DFT results

formula & symmetry & case & theory & result \\
\hline
La2MgSi2 & P4/mbm & - & r²SCAN & magnetic moment per atom 0.0 μB per atom \\
Ba$_2$MnTiO$_6$ & R-3m & - & HSE06 & calculated min. direct gap 3.11 eV \\
Sc$_4$P$_3$Te & R-3m & - & r²SCAN+rVV10 & magnetic moment per atom 0.0 μB per atom \\
NaMgSb & P4/nmm & - & r²SCAN & density ρ 3.41 g/cm³; E$_{compound}$ − E$_{competing}$ phases -118 meV/atom; cohesive energy 2.44 eV atom⁻¹ \\
Ti$_{16}$Sn$_3$MoO$_{40}$ & P1 & - & r²SCAN & magnetic moment per atom 0.0 μB per atom \\
Tl2HfTe3 & P21/m & - & r²SCAN & magnetic moment per atom 0.0 μB per atom \\
Mg6GaGe2 & Immm & (015) surface & r²SCAN & electron work function 3.8 eV \\
Mn$_3$Co$_4$Ga & I4/mmm & (114) slab & r²SCAN & γ$_{surf}$ 2.2 J/m^2 \\